Calculated properties

Crystal  Space group  Case  Functional  Remark  Result
In₂TeS  Pmn2₁  -  LAK  -  hole mass (harmonic mean over directions) 0.362 m_e
BaCaSn2O6  Fm-3m  -  DFT-PBE  doubtful  hole mass (harmonic mean over directions) 1.036 m_e
Ga4Sc2AlInO12  P1  -  DFT-r2SCAN  -  hole mass (harmonic mean over directions) 5.035 m_e; energy of mixing from Ga2ScAlO6 and Ga2ScInO6 in the P1 structure -22.38 meV/atom
Ga₈Te₃Se₃S₂  Pm  -  DFT-r2SCAN  -  hole mass (harmonic mean over directions) 0.335 m_e
Bi₃SbSeTe₅  Cm  free-standing 2D crystal, thickness 1 layer  rVV10  doubtful  hole mass (harmonic mean over directions) 0.591 m_e
Na₂TaNbO₆  R3m  -  mBJ  doubtful  hole mass (harmonic mean over directions) 1.880 m_e
Ba2Sr2HfZr3O12  P4mm  -  DFT-PBE  doubtful  hole mass (harmonic mean over directions) 1.230 m_e
HfZrS₄  C2/m  -  optB88-vdW  -  hole mass (harmonic mean over directions) 0.713 m_e
Al₅In₃Ga₄As₁₂  P1  -  DFT-r2SCAN  -  hole mass (harmonic mean over directions) 0.190 m_e
InS  C2/m  sheet, 2 layers  r²SCAN+D4  -  hole mass (harmonic mean over directions) 1.249 m_e
InGaSSe  P3m1  -  PBE+D3(BJ)  -  hole mass (harmonic mean over directions) 0.247 m_e
ScGaAl₆N₈  F4̄3m  -  AM05  doubtful  hole mass (harmonic mean over directions) 3.040 m_e
low quartz (SiO₂)  -  -  mBJ  doubtful  hole mass (harmonic mean over directions) 4.044 m_e
Zn₄SnGe₃O₁₂  Cm  -  DFT-PBE  doubtful  hole mass (harmonic mean over directions) 2.009 m_e
ZrAsBr  P3m1  -  DFT-r2SCAN  doubtful  hole mass (harmonic mean over directions) 1.045 m_e
YAl₄GaN₆  C2  -  DFT-r2SCAN  -  hole mass (harmonic mean over directions) 0.582 m_e
CsTlSnF₆  P3m1  -  PBE+SOC  doubtful  hole mass (harmonic mean over directions) 2.977 m_e
Ga3Al2InN6  P31m  -  WC  -  hole mass (harmonic mean over directions) 0.480 m_e; energy of mixing from GaAlN2 and GaInN2 in the P3m1 structure -22.99 meV/atom
InGa2Se3  Cm  -  rev-vdW-DF2  -  hole mass (harmonic mean over directions) 0.123 m_e
Tl₃TaSe₄  I4̄3m  -  DFT-r2SCAN  doubtful  hole mass (harmonic mean over directions) 0.832 m_e
NaTaO₃  R3̄  -  BLYP  doubtful  hole mass (harmonic mean over directions) 2.442 m_e
Na2MgMn3O8  R-3m  -  DFT-PBE  doubtful  hole mass (harmonic mean over directions) 5.337 m_e
SiGe3N4O2  P1  -  DFT-PBE  -  hole mass (harmonic mean over directions) 1.626 m_e; shear modulus (Hill average) 61.51 GPa; Young's modulus (Hill average) 149.2 GPa; highest zone-centre vibration of the computed cell 936.8 cm⁻¹; energy of mixing from Ge2N2O and Si2N2O in the Imm2 structure 6.641 meV/atom; Poisson's ratio (Hill average) 0.213
HfZrN₂O  Cm  -  DFT-PBEsol  -  hole mass (harmonic mean over directions) 1.156 m_e; energy of mixing from Hf2N2O and Zr2N2O in the Cm structure 0.880 meV/atom
MgGeO₃  Cm  -  mBJ  -  hole mass (harmonic mean over directions) 5.896 m_e
YNbO₄  P2/c  -  DFT-PBE  -  hole mass (harmonic mean over directions) 1.764 m_e
tetragonal BiOI  P4/nmm  -  rev-vdW-DF2  doubtful  hole mass (harmonic mean over directions) 0.626 m_e
BiSbSeTe2  R3m  -  revPBE+D3  doubtful: the gap is so narrow that the bands may be inverted  hole mass (harmonic mean over directions) 0.067 m_e
ScInN₂  R3̄m  -  DFT-PBEsol  -  hole mass (harmonic mean over directions) 0.400 m_e; shear modulus (Hill average) 112.5 GPa; Young's modulus (Hill average) 284.5 GPa; elastic constant C11 391.6 GPa; elastic constant C12 117.5 GPa
W2MoTe2S2Se2  -  sheet  WC  doubtful  hole mass (harmonic mean over directions) 0.492 m_e
HfTiAs₂Br₂  Pm  -  DFT (LDA)  -  hole mass (harmonic mean over directions) 1.475 m_e
HfGeZrTiO₈  P2  -  DFT-PBE  doubtful  hole mass (harmonic mean over directions) 3.035 m_e